Within r2SCAN ΔSCF on r2SCAN+rVV10 geometries, a surface Zn atom (bonded to 3 O, and to N of the adsorbate; 1.1 Å below the adsorbate-free surface's top heavy atom) beside the adsorbed product of the step O-H* + Sn(iPr)(NMe2)3 → O-Sn(iPr)(NMe2)2* + HNMe2 on hydroxylated wurtzite ZnO(0001) surface with 5.6 OH per nm² in bridge sites (coverage 0.92 per nm²) (remark: its lab check passed, but had no case like this; the slab has an unscreened polarization field; the slab's own field lowers the top's lines by roughly 0.2 eV against the substrate's; its calibration, in a metal, may not carry over; the product may have lower forms) is found to have a Zn 2p3/2 binding energy (referenced to the vacuum level of the adsorbate-free surface, calibrated to one measured line) of 1024.16 eV.
A Zn atom (bonded to 2 C, and to 2 O of the surface) of intact adsorbed ZnEt2 on bare m-HfO2(001) surface (coverage 0.95 per nm²) was studied in HSE06 ΔSCF on r2SCAN+rVV10 geometries (remark: its lab check passed, but had no case like this; the surface is metastable, as it has a lower form; its calibration, in a metal, may not carry over), where its Zn 2p3/2 binding energy (referenced to the vacuum level of the adsorbate-free surface, calibrated to one measured line) equals 1026.89 eV.